{"formula": "tetragonal LiFeF4", "sg": "P-42_1m", "xc": "r²SCAN+U", "density [g/cm³]": 3.56, "energy above competing phases [meV/atom]": 0}